DFT results

compound & symmetry & case & method & remark & density of electronic states g(E) within roughly 0.4 eV on either side of the Fermi level [states/eV per atom] \\
\hline
RuHfB & P-62m & - & PBEsol & doubtful: the average over energy may be far from the value at the Fermi level itself, and can even change the other way & 0.246 \\
PtInAl & F-43m & neutral Al-on-Pt antisite, 24-atom cell & LDA & - & 0.367 \\